Computed values

## O interstitial in amorphous Ga-Zn-O (Ga:Zn = 5:1), average over sites
HSE06 (relaxed in HSE06) results
remark: a learned potential made the glass; not checked against measurements, and a related check on crystals missed
trap depth E<sub>c</sub> − E<sub>t</sub> (0/-1): 1.34 eV
trap depth E<sub>c</sub> − E<sub>t</sub> (-1/-2): 2.09 eV
trap level E<sub>t</sub> − E<sub>v</sub> (0/-2): 1.74 eV
trap level E<sub>t</sub> − E<sub>v</sub> (0/-1): 2.10 eV
trap level E<sub>t</sub> − E<sub>v</sub> (-1/-2): 1.35 eV